PBEsol+SOC predicts that Ta substituting for Al in NiAl2O4 (I41/amd) (1 in 8) has a density of states N(E) averaged over approximately E_F ± 0.4 eV of 0.396 states/eV per atom, a cell spin magnetic moment of 5.987 Bohr magnetons, a largest atomic spin magnetic moment of 1.405 Bohr magnetons and a highest atom-resolved orbital moment m_L in absolute value of 0.236 Bohr magnetons.

r²SCAN gives vanadium replacing W in Mo₅TaW₂ (I4/mmm) (1 of 8 replaced) a density of states N(E) averaged over approximately E_F ± 0.4 eV of 0.456 states/eV per atom.

LDA predicts that the (001) surface of Mg8Rh2Au (C2/m) (6.2 Å film) has a work function φ of 3.0 eV.

LDA gives Ti replacing vanadium (site 1 of 2) in Mo₄TaV₃ (Pmmm) (1 of 12 replaced) (remark: doubtful: it includes the strain energy of another functional's geometry) a substitution energy of 0.2 eV.